Calculated properties

crystal; space group; method; remark; energy relative to the composition-weighted average of ZrCoSi and TiCoSi in their P4/nmm forms [meV per atom]
Zr3TiCo4Si4; I4mm; SCAN; doubtful: it includes the strain energy of another functional's geometry; 14.74